First-principles data

With PET-OMat-S (machine-learned potential), we obtain for hexagonal BaAg2Ge3 (space group No. 191) (remark: without LO-TO splitting) a top optical phonon of 173 cm⁻¹.